| Formula | Symmetry | System | Theory | Result | observed |
|---|---|---|---|---|---|
| Ti$_{2}$Bi | I4/mmm | - | PET-MAD-S 1.6 (machine-learned potential) | V/N 20.6 Å³ per atom | - |
| rock-salt ScN | Fm-3m | Pd substituting for Sc, 1 in 16 | HSE06 | calculated widest gap in the density of states around E$_{F}$ 0.922 eV; calculated occupied-unoccupied gap 0.000 eV | undoped ScN (Fm-3m): band gap = 0.9 eV |